Computed values

According to MVS, the (100) surface of BaNiAuP (space group P4/nmm) (3.9 Å film) has an ionization potential of 4.46 eV.
According to r2SCAN+D3(BJ), vanadium-site Sc in 1T-VSe₂ (1 in 9) has a density of states within about 0.4 eV of the Fermi level of 0.486 states/eV per atom, a spin polarisation near the Fermi level of 67.11 %, a net spin moment of the cell of 8.196 μB and a largest spin moment on one atom of 1.364 μB.
According to MS0, the HgNa₂K₂As₂(112̄0) surface (space group R3̄m) (10.6 Å film) has an electron affinity of 2.27 eV.
According to r²SCAN, SnFe₃Hf₂ (space group P6₃/mmc) has a density of states within about 0.4 eV of the Fermi level of 0.573 states/eV per atom, a spin polarisation near the Fermi level of -7.73 % and a largest spin moment on one atom of 2.366 μB.
At the PBEsol level, the Cu₃Ag(110) surface (space group P4/mmm) (3.8 Å film) (remark: doubtful) shows a density of states within about 0.2 eV of the Fermi level of 0.303 states/eV per atom.
At the PBEsol0 level, a neutral Sr monovacancy in SrLi₂Se₂ (space group P3̄m1) (30-atom cell) (remark: doubtful) shows a net spin moment of the cell of 0.500 μB and a largest spin moment on one atom of 0.057 μB.
According to HSE06, the Ga₈ZnNi₆(0001) surface (space group R3̄) (9.7 Å film) has a work function of 4.40 eV.
At the PBEsol level, the IrBaSbO₆(112̄0) surface (space group P312) (5.3 Å film) shows a largest spin moment on one atom of 0.000 μB.
At the r²SCAN level, the CSi₇(100) surface (space group C2/m) (7.5 Å film) shows a mean distance to the nearest neighbour of 2.056 Å, a distance between the film's outermost nuclei of 6.014 Å and a shortest distance between two atoms of 1.829 Å.
At the HSE06 level, a neutral In monovacancy (site 2 of 2) in BiIn₃Au₁₂ (space group Amm2) (32-atom cell) shows a density of states within about 0.4 eV of the Fermi level of 0.244 states/eV per atom.
At the vdW-DF2 level, AlFeRu₂ (space group R3̄m) shows a density of states within about 0.4 eV of the Fermi level of 0.786 states/eV per atom and a largest spin moment on one atom of 2.544 μB.
According to optPBE-vdW, CuPbF₄ (space group C2/m) (remark: doubtful) has a hole mass (harmonic mean over directions) of 2.006 m_e.